Calculated properties

crystal & system & functional & remark & result \\
\hline
methylated a-SiO2 slab modeling SiOCH, bearing 2.8 Si-CH3 groups and 1.4 OH groups per nm² & reaction O-H* + HfCl4 → O-HfCl3* + HCl at a full inhibitor layer of butylphosphonic acid (bound by BuPO3H2 + OH* → PC4H10O3* + H2O; 0.7 per nm²), 1.45 nm² cell & ωB97M-V//r²SCAN+rVV10 & not checked against measurements; one patch of a glass that a learned potential made; the slab may have a lower form & energy of the transition state with respect to the separated reactants 0.27 eV; reaction barrier from the adsorbed state 2.04 eV; inhibitor-induced shift in transition-state energy (inhibited minus uninhibited surface, each at its best site) 0.49 eV; reaction energy with the products still adsorbed, referenced to the separated reactants -0.13 eV; energy of the separated products relative to the separated reactants 0.22 eV \\
clean (110) facet of W & reaction AlMe2(OiPr) → AlC4H10O* + CH3* (AlMe2(OiPr) = isopropoxodimethylaluminium) at a full inhibitor layer of aniline (bound by aniline → C6H6N* + ½ H2; 2.0 per nm²), 1.48 nm² cell & r²SCAN+rVV10 & not checked against measurements; a higher saddle may lie on the way & energy of the transition state with respect to the separated reactants -1.63 eV; reaction barrier from the adsorbed state 0.13 eV; inhibitor-induced shift in transition-state energy (inhibited minus uninhibited surface, each at its best site) 1.35 eV \\
amorphous Si3N4 with surface densities of 4.3 NH2 and 4.3 NH per nm² & reaction N-H* + Hf(NEtMe)4 → N-Hf(NEtMe)3* + HNEtMe (Hf(NEtMe)4 = tetrakis(ethylmethylamido)hafnium) at a full inhibitor layer of acetylacetone (enol) (bound by Hacac + NH2* → C5H7O2* + NH3; 3.4 per nm²), less one molecule per cell,, 1.16 nm² cell & HSE06-D3(BJ)//r²SCAN+rVV10 & not checked against measurements; from a constrained structure, not a true saddle; its edge-sharing tetrahedra may be unusually reactive; one patch of a glass that a learned potential made; the slab has a lower form & energy of the transition state with respect to the separated reactants 1.67 eV; inhibitor-induced shift in transition-state energy (inhibited minus uninhibited surface, each at its best site) 2.57 eV \\
clean (0001) facet of Ru & reaction Ru(tmm)(CO)3 → Ru(tmm)(CO)2* + CO* (Ru(tmm)(CO)3 = tricarbonyl(trimethylenemethane)ruthenium) at a full inhibitor layer of N,N-dimethylaniline (bound by PhNMe2 → C8H10N* + ½ H2; 1.9 per nm²), 1.57 nm² cell & optB88-vdW//r²SCAN+rVV10 & not checked against measurements; the inhibitors move aside, over an unknown barrier; the top may be a constrained point on the way into the layer & energy of the transition state with respect to the separated reactants 0.77 eV; inhibitor-induced shift in transition-state energy (inhibited minus uninhibited surface, each at its best site) 3.92 eV \\
non-crystalline Al2O3 with 7.2 surface OH groups per square nanometer & reaction MoCl5 → MoCl4* + Cl* (with one of the surface's O pulled off it and onto the Mo in the product's settled form, so that the unit has no bond to the surface), 1.11 nm² cell & optB88-vdW//r²SCAN+rVV10 & r2SCAN+rVV10 missed its lab check on barriers; a higher saddle may lie on the way; one patch of a glass that a learned potential made; other bonds change too; the slab has a lower form & energy of the transition state with respect to the separated reactants -1.58 eV \\